DFT results

RPBE ΔSCF on r2SCAN+rVV10 geometries gives an O atom (bonded to H and C) of intact adsorbed acetic acid on clean Cu(111) surface (coverage 1.14 per nm²) (remark: not checked against measurements) an O 1s BE shift (adsorbate-free surface WF added, ref. O bound to H and C in AcOH gas) of -1.96 eV.

transition-state theory on r2SCAN+rVV10 predicts that the reaction MoCl5 → MoCl4* + Cl* at a full inhibitor layer of butylphosphonic acid (bound by BuPO3H2 + OH* → PC4H10O3* + H2O; 1.4 per nm²), less one molecule per cell, on amorphous WO3 surface bearing 4.1 OH groups per square nanometer, a model of the native oxide on W metal (1.46 nm² cell, gas at 10 Pa) (remark: not checked against measurements; an unconfirmed saddle; one patch of a glass that a learned potential made; with estimated vibrations) has a log10 of the frequency factor for reaction of the adsorbed molecule in s⁻¹ at 400 °C of 13.8 and a base-10 logarithm of the unimolecular rate constant from the adsorbed state in s⁻¹ at 400 °C of 12.6.

harmonic transition-state theory on RPBE//rev-vdW-DF2 predicts that Si3H8* → SiH3SiH2* + SiH3* on Si-terminated tetragonal MoSi2(112) has a log10 k_b (s⁻¹ per site, unit coverages) at 300 °C of -6.3 and a log10 of the reaction probability per incident gas molecule at 300 °C of -13.7.

DFT (r2SCAN) gives an O atom (bonded to 2 In and 2 Zn; 3.80 Å from the defect) at an O vacancy holding two H (charge 0; as two H on metals; the missing O was bonded to 1 In and 3 Zn; nearest metals Zn at 1.9 Å, Zn at 1.9 Å, In at 2.1 Å, Zn at 2.2 Å and In at 3.6 Å) in amorphous 5:1:6 indium-gallium-zinc oxide (remark: such values missed their lab check; a learned potential made the glass) an oxygen-17 quadrupolar coupling C_Q of -3.27 MHz and a η_Q of 0.10.

RPBE predicts that a Cr substitutional in fcc Co (remark: this method missed its lab check) has a ΔE^f (hydrostatic, ΔV/V_0 = -1.5%) of 11 meV, a ΔE^f (hydrostatic, ΔV/V_0 = +1.5%) of -12 meV, a strain-induced change in formation energy, (111) biaxial strain of -2% of 22 meV, a strain-induced change in formation energy, (111) biaxial strain of +2% of -21 meV, a strain-induced shift in formation energy, uniaxial stress along [100], ε = -1% of 2 meV and a strain-induced shift in formation energy, uniaxial stress along [100], ε = +1% of -2 meV.

PBE0-D3(BJ) predicts that the gas-phase reaction B(NH2)2(NMe2) → B(NH2)(NMe2) + NH2 has a B-N internuclear distance to the outgoing ligand in the undissociated reactant of 1.430 Å, a total WMBO to the leaving ligand of 1.15, a relaxed force constant of the cleaved bond, before cleavage of 501 N/m, a sum of Bader atomic charges over the leaving ligand in the reactant of -0.76 e and a vertical bond dissociation energy, electronic energy only of 534 kJ/mol.

ωB97M-V//ωB97X-D3(BJ) gives the gas-phase dissociative ionization e⁻ + SiCl2(NiPr2) → SiCl(NiPr2) + Cl⁺ + 2 e⁻ (remark: not checked against measurements) a thermodynamic energy threshold E_thr at 0 K of 15.61 eV.

optB88-vdW//rev-vdW-DF2 predicts that the reaction Al(CH3CH(CH2)CH3)2(CH3CH(CH3)O)* → Al(CH3CH(CH2)CH3)2* + CH3CH(CH3)O* on Al-terminated Al3Ti(110) (remark: the same calculation in rev-vdW-DF2 missed its lab check) has an energy barrier for the surface reaction from the adsorbed initial state of 0.73 eV and an E_a,app (from the gas-phase reactant) of -1.38 eV.

r2SCAN+rVV10 gives the etch step (*Si)2(*SiCl)SiCl + H2O(g) → (*Si)2SiCl(OH) + *SiHCl (H2O breaking the Si-Si dimer bond) on Si(100)(2×1) with two Cl atoms per dimer (one on each Si) (1.18 nm² cell) (remark: this method missed its lab check on barriers) an E_a (from the adsorbed state) of 1.34 eV, a saddle-point energy relative to the separated-reactant asymptote of 1.17 eV, a reverse barrier of 1.45 eV and an effective barrier (largest energy rise from an earlier to a later state along the pathway) of 1.34 eV.

DFT (r2SCAN) predicts that Y on the Be site in alpha-BeO has a r_min(Y–O), charge state q = +1 of 2.03 Å, an Y off-site displacement, q = +1 of 0.05 Å, a r_min(Y–O), charge state q = 0 of 2.06 Å, an Y off-site displacement, q = 0 of 0.16 Å, a r_min(Y–O), charge state q = -1 of 2.04 Å and an Y off-site displacement, q = -1 of 0.33 Å.

r2SCAN + T-matrix and Boltzmann transport gives Na on the Ga site in GaN (charge -2, no free-carrier scattering, 1e20 defects/cm³, averaged over directions) (remark: this method missed its lab check on dopants that give free carriers; the defect's scattering is probably a little low) a κ_lat(200 K) of 190 W m⁻¹ K⁻¹, a κ_lat(400 K) of 104 W m⁻¹ K⁻¹ and a κ_lat(600 K) of 73.4 W m⁻¹ K⁻¹.

PBEsol on HSE06 geometries predicts that Ag at an interstitial site in alpha-quartz O2Si (charge +2, spin 1/2, about C2 symmetry, nucleus: Si with 4 O at 1.59 to 1.66 Å, 3.36 Å from the atom with the most spin, mean of 2 alike) (remark: the isotropic part lacks core polarization) has an isotropic hyperfine interaction with the ²⁹Si nucleus of 2.43 MHz and a b(²⁹Si) (A∥ = a + 2b) of -0.24 MHz.

DFT (r2SCAN) predicts that a Zn atom (bonded to 3 O; to 4 O without the defect; 1.71 Å from the defect) at an O vacancy (charge 0; the missing O was bonded to 1 Ga and 2 Zn; nearest metals Ga at 1.6 Å, Zn at 1.6 Å, Zn at 1.7 Å, Zn at 3.2 Å and Ga at 3.3 Å) in a-Ga-Zn-O (cation ratio Ga:Zn = 1:5) (remark: such values missed their lab check; a learned potential made the glass) has a ⁶⁷Zn quadrupolar coupling constant C_Q of 15.9 MHz and a η_Q of 0.73.

PBE0-D3(BJ) on r2SCAN+rVV10 geometries gives one Xe atom in amorphous SiOCN containing 11 atomic percent hydrogen (modeled as Si40O40N18C10H14) (at one cell's bottleneck, in a ring of 9 Si, 6 N and 3 O atoms, centred 1.75 Å from the nearest atom of the undisturbed glass, closest contact Xe to H 2.48 Å) (remark: not checked against measurements; the glass is a bond-switching model) a permeation activation energy E_P (maximum along the most favorable pathway through the glass, measured from the free gas) of 2.13 eV and a bottleneck energy of the easiest diffusion path through the glass, relative to the most stable site of 2.56 eV.

r2SCAN+rVV10 gives layered hexagonal (held flat) Al0.75Sc0.25N with Lu on 8.33% of the cation sites (stress-free, one quasi-random Al32Sc12Lu4N48 cell) an effective CN of Al of 4.5, a mean bond length around Al of 1.977 Å, an effective CN of Lu of 4.9, a mean bond length around Lu of 2.174 Å, an effective CN of Sc of 4.8 and a mean bond length around Sc of 2.113 Å.

DFT (r2SCAN) gives a freestanding (111) thin film (t = 1.89 nm) of Al3Sc in Pm-3m (8 atomic layers, with 3.5 H atoms/nm² adsorbed in an ordered layer on the top face) (remark: not checked against measurements) a surface binding energy per adsorbed H atom with respect to ½ H2 (negative if favourable, not ZPE-corrected) of -0.46 eV.